Simulation summary

Compound	System	Functional	Remark	Result
α-cristobalite SiO2(101) with 4.9 single silanols per nm²	reaction O-W(NtBu)2(NMe2)* + OH → O-W(NtBu)2(OH)* + NMe2 (ligand's substitution by a radical; following O-H* + W(NtBu)2(NMe2)2 → O-W(NtBu)2(NMe2)* + HNMe2; the grafted W is bonded to one O of the surface), 1.63 nm² cell	transition-state theory on r²SCAN+rVV10	not checked against measurements; depends on whether the radical takes a hydrogen bond; the products lie above the transition state; the surface has already gained unpaired spins	log10 of the surface reaction rate constant in s⁻¹, starting from the adsorbed state, at 100 °C 7.1; log10 of the surface reaction rate constant in s⁻¹, starting from the adsorbed state, at 200 °C 8.5; log10 of the surface reaction rate constant in s⁻¹, starting from the adsorbed state, at 300 °C 9.4; log10 of the surface reaction rate constant in s⁻¹, starting from the adsorbed state, at 400 °C 10.1
β-Si3N4(0001) with 6.0 NH2 and 6.0 NH per nm²	reaction N-SiBr3* + NH3 → N-SiBr2(NH2)* + HBr (co-reactant's ligand exchange; following N-H* + SiBr4 → N-SiBr3* + HBr; the grafted Si is bonded to one NH of the surface), 1.50 nm² cell	transition-state theory on HSE06-D3(BJ)//r²SCAN+rVV10	r2SCAN+rVV10 missed its lab check on barriers; the products lie above the transition state	base-10 logarithm of the forward reaction rate constant (s⁻¹) from the adsorbed complex at 300 °C 9.3; base-10 logarithm of the forward reaction rate constant (s⁻¹) from the adsorbed complex at 400 °C 10.0